First-principles data

formula & space group & case & theory & remark & result \\
\hline
yttrium(III) telluride (001) & Fddd, #70 & film 12.9 angstroms in thickness & AM05 & - & CBM depth below vacuum 3.7 eV \\
Zr₂Al₄C₅ & R-3m, #166 & - & DFT-r2SCAN & - & lattice constant a 3.341 Å; cell parameter along the c axis 41.00 Å \\
InCu₂Pt₃ (010) & Cmmm, #65 & film 12.1 angstroms in thickness & DFT-HSE06 & - & mean density of states in a window of roughly ±0.2 eV centred on EF 0.272 states/eV per atom \\
molybdenum ditelluride & P-6m2, #187 & - & DFT (LDA) & doubtful & electron effective mass m* 0.61 m0 \\